Crystal & Symmetry & System & Theory & Remark & Top optical phonon [cm⁻¹] \\
\hline
ordered Ta0.5Nb0.5W0.5Mo0.5 & I4/mmm & - & r2SCAN meta-GGA & without LO-TO splitting & 248 \\
lithium tetraselenophosphate & P-43m & - & B1WC & without LO-TO splitting & 477 \\
Cu2Si & Immm & - & GGA-PBEsol & without LO-TO splitting & 293 \\
ordered WS0.25Te1.75 & P3m1 & - & rVV10 & without LO-TO splitting & 343 \\
BaIn2O4 & I41/amd & - & r2SCAN meta-GGA & without LO-TO splitting & 598 \\
LiLa2AuO2Se2 & P-4m2 & +1.6% biaxial strain in the (001) plane & r²SCAN+D3(BJ)-ATM & without LO-TO splitting & 431 \\
Cu2Ga3 & P-3m1 & +2.25% axial strain in the [0001] direction & GGA-PBEsol & without LO-TO splitting & 212 \\
Ba2SrZnS4 & P2/m & - & MACE-MPA-0 (machine-learned potential) & without LO-TO splitting & 262 \\
Mn2CoSi & F-43m & lattice fixed to that of Mn2RuSi & HSE06 hybrid DFT & without LO-TO splitting & 277 \\
WNi4 & R-3m & lattice fixed to that of WPd4 & PET-OMat-S (machine-learned potential) & without LO-TO splitting & 145 \\
CoAl3 & P4/mmm & - & BEEF-vdW & without LO-TO splitting & 315 \\
ordered Cd0.25Zn0.75Se0.5Te0.5 & Cm & +2.4% biaxial strain parallel to (001) & PET-MAD-S 1.6+D3(BJ) (machine-learned potential) & without LO-TO splitting & 203 \\